TiRu5Si4 (space group P4/mmm) by DFT-r2SCAN => ΔEf -0.7 eV atom⁻¹
orthorhombic CdZn7Cs2P2As4 (space group #42) by DFT-r2SCAN => ΔEf -0.4 eV atom⁻¹
WCuAl (space group P3112) by DFT-HSE06 (remark: doubtful: it includes the strain energy of another functional's geometry) => ΔEf 0.3 eV atom⁻¹
tetragonal MgCaSb (space group #139) by PET-OMat-S (machine-learned potential) => ΔEf -0.7 eV atom⁻¹
monoclinic HgCd5S3Te3 (space group #8) by DFT-PBEsol => ΔEf -0.4 eV atom⁻¹
trigonal Al3Cu2Co (space group #156) by PET-OMat-S (machine-learned potential) => ΔEf -0.1 eV atom⁻¹
hexagonal InAuTi4C2 (space group #187) by r²SCAN+SOC (remark: doubtful: it includes the strain energy of another functional's geometry) => ΔEf -0.8 eV atom⁻¹
hexagonal GaHf3N2 (space group #194) by optB88-vdW => ΔEf -1.5 eV atom⁻¹
monoclinic SnSeTe (space group #12) by DFT-PBEsol => ΔEf -0.2 eV atom⁻¹
tetragonal IrSr2N2 (space group #139) by vdW-DF-cx (remark: doubtful: it includes the strain energy of another functional's geometry) => ΔEf -0.7 eV atom⁻¹
monoclinic Ge3Sn3Si2 (space group #8) by DFT-r2SCAN => ΔEf 0.1 eV atom⁻¹
orthorhombic Ni4NdLaGe2Sb2 (space group #74) by DFT-PBEsol => ΔEf -0.8 eV atom⁻¹
tetragonal PbBeMgGeP4 (space group #82) by DFT (LDA) => ΔEf -0.2 eV atom⁻¹
V3Cr2Ru (space group P4/mmm) by r²SCAN+rVV10 => ΔEf -0.2 eV atom⁻¹
AgCu5 (space group Amm2) by MACE-MPA-0 (machine-learned potential) => ΔEf 0.1 eV atom⁻¹
cubic PtSnGe (space group #216) by DFT-HSE06 (remark: doubtful: it includes the strain energy of another functional's geometry) => ΔEf -0.4 eV atom⁻¹
Sc4PdGa3 (space group P4/mmm) by optB88-vdW (remark: doubtful: it includes the strain energy of another functional's geometry) => ΔEf -0.7 eV atom⁻¹
cubic Ga6NiLa2 (space group #225) by DFT-r2SCAN => ΔEf -0.6 eV atom⁻¹
Mg2TaN3 (space group C2/m) by optPBE-vdW => ΔEf -1.3 eV atom⁻¹
Co2Pt2Ni3 (space group I4/mmm) by DFT-PBEsol => ΔEf 0.0 eV atom⁻¹
Cd8SeS3Te4 (space group Pm) by MACE-MPA-0 (machine-learned potential) => ΔEf -0.5 eV atom⁻¹
Nb8CN4 (space group P4/mmm) by optB88-vdW => ΔEf -1.0 eV atom⁻¹
tetragonal CoLaSi3 (space group #107) by DFT-HSE06 (remark: doubtful: it includes the strain energy of another functional's geometry) => ΔEf -0.6 eV atom⁻¹
Hf2ZrVN4 (space group R3m) by DFT-PBEsol => ΔEf -1.7 eV atom⁻¹
orthorhombic Y4Ba4SbAs3 (space group #38) by vdW-DF-C09 (remark: doubtful: it includes the strain energy of another functional's geometry) => ΔEf -1.0 eV atom⁻¹
monoclinic Ga2V2Nb (space group #12) by PET-OMat-S (machine-learned potential) => ΔEf -0.2 eV atom⁻¹
orthorhombic CuPt2 (space group #62) by DFT-HSE06 (remark: doubtful: it includes the strain energy of another functional's geometry) => ΔEf -0.2 eV atom⁻¹
orthorhombic PdCu5TiY (space group #25) by DFT-PBEsol => ΔEf -0.2 eV atom⁻¹
orthorhombic Pb3SeTe2 (space group #59) by PET-OMat-S (machine-learned potential) => ΔEf -0.5 eV atom⁻¹
orthorhombic Cd2Zn4Ba5 (space group #38) by DFT-r2SCAN => ΔEf -0.2 eV atom⁻¹
tetragonal Pb2Pt5Hf (space group #139) by PET-OMat-S (machine-learned potential) => ΔEf -0.3 eV atom⁻¹
rhombohedral Pb3SrNaB3N6 (space group #166) by DFT-HSE06 => ΔEf -0.3 eV atom⁻¹